Computed values

formula & symmetry & case & method & remark & result & observed \\
\hline
BaH4Pt & Immm & - & HSE06 hybrid DFT & - & calculated min. direct gap 3.277 eV & - \\
CNNbTi & R3m & - & r2SCAN+rVV10 & - & mean atomic volume 10.4 Å^3/atom & - \\
CdO2Se2Sr2Zn & Cm & fixed Sr2ZnCdO2Te2 cell & DFT (PBEsol) & - & ε_s 14.6 & - \\
Ge2Si & P-3m1 & - & sX-LDA & - & calculated min. direct gap 0.788 eV & - \\
Lu2O3 & Pnma & - & r2SCAN meta-GGA & - & formation enthalpy -3.76 eV atom⁻¹ & Lu2O3 (body-centred cubic, Ia-3): formation enthalpy -448.9 kcal/mol (298.15 K) \\
Cr3Ta4 & P6/mmm & +1.2% strain applied along the [0001] axis & HSE06 hybrid DFT & - & wavenumber of the lowest-lying optical phonon at the Brillouin zone centre (negative if imaginary) 104.3 1/cm & - \\
Ag7Co & I4/mmm & fixed CoPd7 cell & optB86b-vdW & - & electronic density of states near the Fermi level (within about 0.2 eV) 0.590 states/eV per atom; spin polarization near E_F -53.97 %; largest local spin magnetic moment μ_spin 1.454 μB & - \\
Mg2SSe & I-42d & - & PET-OMat-S (machine-learned potential) & - & energy difference ΔE with respect to the R-3m phase -10.88 meV/atom & - \\
H4La4S2SeTe & C2/m & - & PET-OMAD-S (machine-learned potential) & - & formation enthalpy -1.41 eV atom⁻¹ & - \\
TlHHfF6 & P1 & - & HSE06 hybrid DFT & without LO-TO splitting & highest-frequency Γ mode without LO–TO splitting 1767 1/cm & - \\
BCu2GaSe4 & I-4 & - & DFT (PBEsol) & doubtful & direction-averaged optical dielectric constant 10.70; static refractive index n(0) averaged over directions 3.270 & - \\
AgMg4Sc & P4/mmm & - & DFT (PBEsol) & - & electronic density of states near the Fermi level (within about 0.2 eV) 0.704 states/eV per atom; G_H 27.03 GPa; Hill Young's modulus E_H 68.47 GPa; C11 73.16 GPa; C12 38.92 GPa; C13 40.67 GPa & - \\
GeTe & R-3m & - & SCAN & - & electronic density of states near the Fermi level (within about 0.2 eV) 0.054 states/eV per atom & - \\
F8Sn2Zr & C2/m & (001)-plane biaxial strain: +2.4% & DD-RSH-CAM & - & calculated band-gap energy 7.01 eV & - \\
V4Se4BrCl3 & Cm & - & rVV10 & - & B_0 33 GPa & - \\
AgBr3Sn & P1 & - & RS-DDH+SOC & - & calculated band-gap energy 3.47 eV & - \\
ScGa3Se2Te4 & R3m & on the lattice of ScSb3Se2Te4 & r2SCAN+SOC & - & electronic density of states near the Fermi level (within about 0.2 eV) 0.330 states/eV per atom & - \\
K2NaInI4 & P2/m & +1.5% uniaxial strain along [010], other dimensions held & DFT-LDA & - & strain energy 0.716 meV/atom; axial stress under uniaxial loading (tensile positive) 0.402 GPa & - \\
AuCuGaInSeTe3 & P1 & - & PET-OMat-S (machine-learned potential) & - & G_H 18.72 GPa; Hill Young's modulus E_H 49.38 GPa; max. Γ phonon freq. (computed cell) 202.6 1/cm; energy relative to the composition-weighted average of AuCuInGaTe4 and AuCuInGaSe4 in their I-4 forms 6.806 meV/atom; Hill-averaged Poisson ratio 0.319; polycrystalline longitudinal sound velocity 3.333 km/s & - \\
Pt2As & I4/mmm & - & DFT (PBEsol) & - & mean atomic volume 17.0 Å^3/atom & - \\
PtMn & P4/mmm & - & r2SCAN+rVV10 & doubtful: the run may have ended in a false, metastable or unconverged electronic or spin state & electronic density of states near the Fermi level (within about 0.4 eV) 0.340 states/eV per atom; largest local spin magnetic moment μ_spin 4.004 μB & ordered moment 4.3 μB (for Mn, neutron diffraction) \\
Rb2InLuS4 & P2/m & - & DFT-LDA & doubtful: it includes the strain energy of another functional's geometry & formation enthalpy -1.46 eV atom⁻¹ & - \\
ordered Sn0.125Ge0.75Si0.125 & I-4 & (001)-plane biaxial strain: +3% & r2SCAN meta-GGA & - & calculated band-gap energy 0.00 eV & - \\
AlCd4InSi2Sr2 & C2 & fixed Sr2Zn4AlInSi2 cell & r2SCAN meta-GGA & - & average nearest-neighbor distance ⟨d_NN⟩ 2.655 Å; mean distance between the Cd site and its first-shell neighbors 2.648 Å & - \\